Compound	Case	Functional	Remark	Result
amorphous In-Zn oxide (In:Zn = 1:5)	Zn atom (neighbours O at 1.81, 1.90 and 1.94 Å; nearest metal Zn at 2.70 Å; 2.26 Å from the defect) at interstitial H (charge +1; as a hydroxyl; nearest metals Zn at 2.3 Å, Zn at 2.4 Å, Zn at 2.6 Å, Zn at 2.7 Å and Zn at 2.8 Å)	r2SCAN ΔSCF	not checked against measurements; a learned potential made the glass; includes a lasting rearrangement of the glass; without the cell's charged background, about 0.2 eV higher per unit of positive charge	Zn 2p XPS binding energy shift vs. the mean over Zn atoms in the defect-free film 0.41 eV
bilayer of a-Al2O3 on top of a-InGaZnO4	Zn atom (bonded to 4 O at 1.97 to 2.03 Å; 1.9 Å from the defect's centre; 4.1 Å into the amorphous InGaZnO4 from the interface) at an O vacancy (charge +2; 3.9 Å into the amorphous InGaZnO4 from the interface) in a stack	PBEsol ΔSCF on HSE06 geometries	atoms' shifts narrowly missed their lab check; one small model of the interface; includes a wider rearrangement of the stack; an unsure alignment	Zn 2p core-level shift with respect to the mean binding energy in the interior of a-InGaZnO4 without the defect 0.52 eV; initial-state part of ΔEB(Zn 2p) w.r.t. the mean EB of interior sites in amorphous InGaZnO4 with the defect absent 0.59 eV; final-state relaxation component of the zinc 2p photoemission shift from the average line inside the amorphous InGaZnO4 before the defect is introduced -0.07 eV